Calculations on orthorhombic Hf$_2$O$_6$PbSr [Pmm2, #25] (under +2.25% shear between [010] and [100]) with PBE yield a strain energy of 1.787 meV atom⁻¹ and a shear stress component of 1.744 GPa.
With rigid-ion Morse (force field), we obtain for monoclinic O$_3$SnZn [C2/m, #12] (uniaxially strained by +3% along [001]) a strain energy of 4.137 meV atom⁻¹ and a uniaxial stress σ (positive in tension) of 3.763 GPa.
Calculations on cubic ordered Mg$_{0.5}$Zn$_{0.5}$Al$_2$O$_4$ [F$\bar{4}$3m, #216] (-0.75% equibiaxial strain in (111)) with PBEsol yield a strain energy of 1.605 meV atom⁻¹ and an average of the two in-plane principal stresses (tension taken as positive) of -3.317 GPa.
With MACE-MPA-0 (machine-learned potential), we obtain for WMoN2 [P-3m1] (-1% biaxial strain in the (0001) plane) a strain energy of 6.223 meV atom⁻¹ and an average of the two in-plane principal stresses (tension taken as positive) of -10.31 GPa.
Calculations on YScSi2O7 [C2] (-1% biaxial strain in the (001) plane) with PET-OMAD-S (machine-learned potential) yield a strain energy of 1.637 meV atom⁻¹ and an average of the two in-plane principal stresses (tension taken as positive) of -2.164 GPa.
Calculations on orthorhombic In$_2$Te$_3$ [Imm2, #44] ([001] axis strained by +3%, remaining dimensions unchanged) with PBE yield a strain energy of 2.102 meV atom⁻¹ and a uniaxial stress σ (positive in tension) of 0.565 GPa.
Calculations on monoclinic Ce$_3$O$_8$Zr [C2/c, #15] (+1.2% equibiaxial strain in (010)) with PET-OMat-S (machine-learned potential) yield a strain energy of 3.852 meV atom⁻¹ and an average of the two in-plane principal stresses (tension taken as positive) of 3.767 GPa.
Calculations on hexagonal CoCu [P$\bar{6}$m2, #187] (-0.8% equibiaxial strain in (10$\bar{1}$0)) with MEAM (force field) yield a strain energy of 1.366 meV atom⁻¹ and an average of the two in-plane principal stresses (tension taken as positive) of -2.384 GPa.
Calculations on a sheet of Ta2PdSe6 (+1.6% uniaxial strain in its plane, at right angles to a shortest lattice vector, other dimensions held) with MACE-MPA-0 (machine-learned potential) yield a strain energy of 2.235 meV atom⁻¹ and a uniaxial stress as force per unit width (positive for tension) of 1.223 N/m.
With r2SCAN+D3(BJ), we obtain for monoclinic ordered Hf$_{0.5}$Zr$_{0.5}$Cl$_4$ [P2, #3] (+0.75% equibiaxial strain in (001)) a strain energy of 0.097 meV atom⁻¹ and an average of the two in-plane principal stresses (tension taken as positive) of 0.276 GPa.
Calculations on orthorhombic O$_3$TiZn [Pna2$_1$, #33] (-1.5% equibiaxial strain in (001)) with PET-OMat-S+D3(BJ) (machine-learned potential) yield a strain energy of 4.405 meV atom⁻¹ and an average of the two in-plane principal stresses (tension taken as positive) of -4.628 GPa.
Calculations on orthorhombic O$_8$Ti$_3$V [Immm, #71] ([010] axis strained by +1%, remaining dimensions unchanged) with CHGNet 0.3.0 (machine-learned potential) yield a strain energy of 1.184 meV atom⁻¹ and a uniaxial stress σ (positive in tension) of 3.425 GPa.
With GFN1-xTB (tight binding), we obtain for monoclinic TaW$_7$ [C2/m, #12] (-2.25% equibiaxial strain in (001)) a strain energy of 38.07 meV atom⁻¹ and an average of the two in-plane principal stresses (tension taken as positive) of -17.31 GPa.
With PBEsol, we obtain for O2-LiCoO2 [P63mc] (-1.5% biaxial strain in the (0001) plane) a strain energy of 5.301 meV atom⁻¹ and an average of the two in-plane principal stresses (tension taken as positive) of -6.755 GPa.
With PBE, we obtain for rhombohedral Sb [R$\bar{3}$m, #166] (-2% equibiaxial strain in (0001)) a strain energy of 6.677 meV atom⁻¹ and an average of the two in-plane principal stresses (tension taken as positive) of -1.575 GPa.
With PBEsol, we obtain for SiO2 [P6222] (-2% biaxial strain in the (0001) plane) a strain energy of 5.164 meV atom⁻¹ and an average of the two in-plane principal stresses (tension taken as positive) of -2.789 GPa.
With SevenNet-0+D3(BJ) (machine-learned potential), we obtain for rhombohedral ordered NaTa$_{0.5}$Nb$_{0.5}$O$_3$ [R3, #146] (-3% equibiaxial strain in (0001)) a strain energy of 16.05 meV atom⁻¹ and an average of the two in-plane principal stresses (tension taken as positive) of -7.161 GPa.
Calculations on monoclinic ordered Al$_{1.5}$Ga$_{0.5}$O$_3$ [Cm, #8] (+1.5% equibiaxial strain in (010)) with PBE yield a strain energy of 5.342 meV atom⁻¹ and an average of the two in-plane principal stresses (tension taken as positive) of 5.598 GPa.
Calculations on 2H-Ag (-1.5% equibiaxial strain in (11$\bar{2}$0)) with SevenNet-0 (machine-learned potential) yield a strain energy of 2.161 meV atom⁻¹ and an average of the two in-plane principal stresses (tension taken as positive) of -1.253 GPa.
Calculations on a free-standing 2D crystal of MoO$_3$ (in-plane ε$_{xx}$ = ε$_{yy}$ = -1%) with PBEsol yield a strain energy of 2.257 meV atom⁻¹ and an average in-plane stress (tensile positive) of -1.835 N/m.
With PET-MAD-S 1.6 (machine-learned potential), we obtain for orthorhombic ordered Ta$_{0.2}$Nb$_{0.8}$N [Amm2, #38] ((001) plane strained biaxially by +1.6%, remaining dimensions unchanged) a strain energy of 12.16 meV atom⁻¹ and an average of the two in-plane principal stresses (tension taken as positive) of 10.96 GPa.
Calculations on a free-standing 2D crystal of CdCl$_2$ (in-plane ε$_{xx}$ = ε$_{yy}$ = -0.8%) with LDA yield a strain energy of 1.241 meV atom⁻¹ and an average in-plane stress (tensile positive) of -0.360 N/m.
With EDIP (force field), we obtain for 3C-CSi (+1.5% equibiaxial strain in (111)) a strain energy of 7.262 meV atom⁻¹ and an average of the two in-plane principal stresses (tension taken as positive) of 7.337 GPa.
Calculations on trigonal CGeSi$_2$ [P3m1, #156] ((0001) plane strained biaxially by +3%, remaining dimensions unchanged) with PBE (remark: doubtful) yield a strain energy of 19.63 meV atom⁻¹.
With PET-OMat-S (machine-learned potential), we obtain for orthorhombic Ag$_2$GeNiO$_4$ [Pmm2, #25] (-1% equibiaxial strain in (001)) (remark: doubtful: it relaxed to a cell whose proportions differ from the given one's by over 8%) a strain energy of 1.677 meV atom⁻¹ and an average of the two in-plane principal stresses (tension taken as positive) of -2.263 GPa.
With PBEsol, we obtain for In3GaTe3Se [Immm] (+2.4% uniaxial strain along [100], other dimensions held) (remark: doubtful) a strain energy of 4.704 meV atom⁻¹.
Calculations on monoclinic Bi$_2$In$_2$Ni$_3$ [C2/m, #12] (-1.2% equibiaxial strain in (010)) with MACE-MPA-0 (machine-learned potential) yield a strain energy of 1.493 meV atom⁻¹ and an average of the two in-plane principal stresses (tension taken as positive) of -1.040 GPa.
With PBE, we obtain for tetragonal BiNa$_2$O$_6$Ta [P4/mmm, #123] (uniaxially strained by +1% along [100]) a strain energy of 1.199 meV atom⁻¹ and a uniaxial stress σ (positive in tension) of 3.028 GPa.
With PBEsol, we obtain for rhombohedral PbSn [R$\bar{3}$m, #166] (+3% equibiaxial strain in (10$\bar{1}$0)) (remark: doubtful) a strain energy of 3.558 meV atom⁻¹.
Calculations on orthorhombic CrMg$_2$MoO$_8$ [Amm2, #38] (uniaxially strained by -1.5% along [100]) with LDA+U yield a strain energy of 0.730 meV atom⁻¹ and a uniaxial stress σ (positive in tension) of -1.299 GPa.
Calculations on fluorite-type NiSi$_2$ (-0.75% equibiaxial strain in (001)) with MACE-MPA-0 (machine-learned potential) yield a strain energy of 0.897 meV atom⁻¹ and an average of the two in-plane principal stresses (tension taken as positive) of -1.433 GPa.
With r2SCAN+rVV10, we obtain for In3GaSe2S2 [P3m1] (-3% biaxial strain in the (0001) plane, other dimensions held) a strain energy of 18.06 meV atom⁻¹ and an average of the two in-plane principal stresses (tension taken as positive) of -3.766 GPa.